{"formula": "AgCNS", "sg": "Pnnm", "case": "selenium replacing sulfur, 6.25% Se", "xc": "HSE", "lattice parameter a [Å]": 7.223, "b-axis length [Å]": 11.49, "unit-cell parameter c [Å]": 4.282, "mean nearest-neighbor distance d_NN of the dopant site [Å]": 1.815, "change in average atomic volume [%]": 0.643}
{"formula": "HfIrAl2", "sg": "Cmcm", "xc": "GGA-PBEsol", "E_form [eV per atom]": -0.7}
{"formula": "Ag3InSn2", "sg": "Cmcm", "case": "(010) face, 12.8 Å film", "xc": "DFT-LDA", "remark": "doubtful: it includes the strain energy of another functional's geometry", "surface energy per unit area [J/m^2]": 1.0}
{"formula": "Cs2Sb2Al2O7", "sg": "P-3m1", "case": "potassium replacing cesium, 1 in 6", "xc": "SevenNet-l3i5 (machine-learned potential)", "substitutional energy [eV]": 0.0}
{"formula": "VCrIr6", "sg": "P-6m2", "case": "Co substituting for Ir (site 2 of 2), 1 in 18", "xc": "r2SCAN+rVV10", "N(E) within ~0.4 eV of E_F [states/eV per atom]": 0.636}
{"formula": "wolframite-type GaTaO4", "sg": "P2/c", "case": "zinc replacing tantalum, 1 in 4", "xc": "WC", "remark": "doubtful: it includes the strain energy of another functional's geometry", "substitutional energy [eV]": 11.1}
{"formula": "Sr2Pt3GaSi4", "sg": "P-4m2", "xc": "r²SCAN", "lattice parameter a [Å]": 4.265, "unit-cell parameter c [Å]": 10.17}
{"formula": "YbCu2Si2", "sg": "I4/mmm", "case": "(100) face, 3.9 Å film", "xc": "HSE", "electron work function [eV]": 4.0}